Simulation summary

GGA-PBE predicts that In2Ga4As5Sb [P3m1] (remark: doubtful: it includes the strain energy of another functional's geometry) has an energy of formation of -0.23 eV per atom.
GGA-PBEsol predicts that monoclinic ordered In0.125Ga0.5Al0.375As [Pm, #6] has an energy of formation of -0.34 eV per atom.